Computed values

r2SCAN run on SrIn3 (Cmcm) finished: unscreened intraband plasma energy = 4.20 eV, lowest principal unscreened plasma frequency = 3.74 eV, lowest plasmon energy ħω_pl = 11.04 eV, Q_LSP (−ε′/ε″) at 633 nm = 0.19, percentage of solar radiation absorbed by an opaque slab = 34 %, luminous transmittance of a 10 nm thick film = 15 %
r2SCAN run on Mg8PdZn2 (C2/m) finished: Pd-4d N(E_F) per eV per Pd atom = 0.066, Zn-3d N(E_F) per eV per Zn atom = 0.003